DFT results

- BaSrGa2Al2 [P4mm, no. 99]: SevenNet-0 (machine-learned potential) (remark: without LO-TO splitting) highest optical phonon frequency at Γ 199 cm^-1